Computed values

HSE06 multiphonon and radiative capture coefficients in Shockley-Read-Hall statistics gives the Ba defect in Al6Ga16In14N36 (layer thickness 6 nm) a base-10 logarithm of the SRH lifetime τ_SRH of -8.15 s.